formula, space group, case, theory, remark, result
MoVS4, -, "nanosheet, uniaxially strained in-plane by +1.6%, normal to a shortest lattice vector, remaining dimensions unchanged", PW91, -, mean density of states in a window of roughly ±0.2 eV centred on E_F 0.515 states/eV per atom
tetragonal HfNi2Si2, No. 139, +2% biaxial strain parallel to (001), LDA (VWN), -, mean density of states in a window of roughly ±0.2 eV centred on E_F 0.480 states/eV per atom
tetragonal BaNi2As2, No. 139, -, DFT (PBE), -, mean density of states in a window of roughly ±0.2 eV centred on E_F 0.776 states/eV per atom
TaGe, I41md, -, DFT-LDA, -, mean density of states in a window of roughly ±0.2 eV centred on E_F 0.848 states/eV per atom; Fermi velocity averaged over the Fermi surface 2.417 10⁵ m/s
monoclinic VPtSe4, No. 10, -, DFT (PBE), -, mean density of states in a window of roughly ±0.2 eV centred on E_F 0.497 states/eV per atom; spin polarization ratio near the Fermi energy 59.89 %; maximum local spin moment 1.283 μ_B
orthorhombic Zn3SbAs, No. 67, under 1.5 GPa pressure, DFT (PBEsol), -, mean density of states in a window of roughly ±0.2 eV centred on E_F 0.183 states/eV per atom
tetragonal Fe2Co2N, No. 123, under 7.5 GPa pressure, vdW-DF-C09, -, mean density of states in a window of roughly ±0.2 eV centred on E_F 0.951 states/eV per atom; spin polarization ratio near the Fermi energy -27.12 %; maximum local spin moment 2.224 μ_B
Mg2CuGeO4, Cm, "+1.5% uniaxial strain along [001], other dimensions held", optB88-vdW, -, mean density of states in a window of roughly ±0.2 eV centred on E_F 0.317 states/eV per atom; strain energy 0.874 meV atom⁻¹; uniaxial stress (tension positive) 1.978 GPa
monoclinic NiSbTe4, No. 10, -, PBE+D3(BJ), -, mean density of states in a window of roughly ±0.2 eV centred on E_F 0.595 states/eV per atom
trigonal ScAu2NiO4, No. 164, -, WC, not the ground state, mean density of states in a window of roughly ±0.2 eV centred on E_F 0.307 states/eV per atom; spin polarization ratio near the Fermi energy 84.47 %; maximum local spin moment 0.873 μ_B
monoclinic NiAgCu2, No. 10, -, DFT (PBE), -, mean density of states in a window of roughly ±0.2 eV centred on E_F 0.536 states/eV per atom; Fermi velocity averaged over the Fermi surface 4.843 10⁵ m/s
rhombohedral MnWF6, No. 148, -0.8% biaxial strain parallel to (0001), PW91, -, mean density of states in a window of roughly ±0.2 eV centred on E_F 0.842 states/eV per atom; spin polarization ratio near the Fermi energy -100 %; maximum local spin moment 4.564 μ_B
orthorhombic WRuIrCo, No. 47, -, PW91, -, mean density of states in a window of roughly ±0.2 eV centred on E_F 0.524 states/eV per atom; Fermi velocity averaged over the Fermi surface 4.725 10⁵ m/s
orthorhombic Ag5PdSn2, No. 25, -, DFT (PBEsol), -, mean density of states in a window of roughly ±0.2 eV centred on E_F 0.292 states/eV per atom
orthorhombic KInCu2O4, No. 38, -, DFT-LDA, "doubtful: the cells may be in different spin or electronic states, so their differences needn't come from the stated change", mean density of states in a window of roughly ±0.2 eV centred on E_F 0.321 states/eV per atom
titanium nitride, -, constrained to the HfN lattice, DFT-LDA, -, mean density of states in a window of roughly ±0.2 eV centred on E_F 0.527 states/eV per atom; Fermi velocity averaged over the Fermi surface 5.940 10⁵ m/s